DFT results

DFT (r2SCAN) predicts that HfSb$_{2}$ (P4/nmm) has a unit-cell parameter a of 4.118 Å, a unit-cell parameter c of 8.569 Å, a crystal density of 9.645 g/cm^3, an average distance from each atom to its closest neighbor of 2.974 Å and a mean bond length at the Sb site for 5-fold coordination of 3.005 Å.

r²SCAN-L predicts that PuGaSn (P6/mmm) (1:1 superlattice) has a mean density of states in a window of roughly ±0.4 eV centred on E$_{F}$ of 1.252 states/eV per atom, a spin polarisation near the Fermi level of 61.89 % and a highest spin moment of any atom of 5.395 μ_B.

SOGGA predicts that ZnWN2 (P63mc) has a mean density of states in a window of roughly ±0.4 eV centred on E$_{F}$ of 0.054 states/eV per atom.

SevenNet-l3i5 (machine-learned potential) predicts that Co$_{10}$CuPd (P$\bar{6}$m2) (1:1 superlattice) has a Hill shear modulus of 70.23 GPa, a VRH Young's modulus of 186.9 GPa, an elastic stiffness constant C$_{11}$ of 292.8 GPa, an elastic stiffness constant C$_{12}$ of 170.3 GPa, an elastic stiffness constant C$_{13}$ of 99.65 GPa and an elastic stiffness constant C$_{33}$ of 328.3 GPa.